DFT-r2SCAN run on sigma-5 (310)[001] symmetric tilt grain boundary in fcc Cu with Co impurity, on the most open Cu site of the GB, 1 solute/0.81 nm² (remark: this method missed its lab check) finished: impurity segregation energy with respect to the substitutional position in bulk Cu (negative = attractive) = -0.10 eV